First-principles data

cubic ordered Mg0.25Zn0.75Se [P-43m, no. 215], Sr-on-Zn substitution, chemically ordered alloy; HSE06 hybrid DFT; distance from the Sr atom to its nearest neighbour, Se (charge 0) 2.86 Å; displacement of the Sr atom from the lattice site (charge 0) 0.05 Å
cubic ordered Mg0.125Zn0.875Se [F-43m, no. 216], Sr-on-Mg substitution, chemically ordered alloy; DD-RSH-CAM; distance from the Sr atom to its nearest neighbour, Se (charge +2) 2.86 Å; displacement of the Sr atom from the lattice site (charge +2) 1.78 Å; distance from the Sr atom to its nearest neighbour, Se (charge 0) 2.83 Å; displacement of the Sr atom from the lattice site (charge 0) 0.04 Å